First-principles data

r2SCAN+rVV10//rev-vdW-DF2 predicts that decomposition of surface-bound cyclo[C(CH(CH3)2)CHCHC(CH2)CHCH] to adsorbed cyclo[C(C(CH3)2)CHCHC(CH2)CHCH] and adsorbed H over Ru(0001) (remark: not checked against measurements) has a reaction energy (each species adsorbed separately) of -0.37 eV.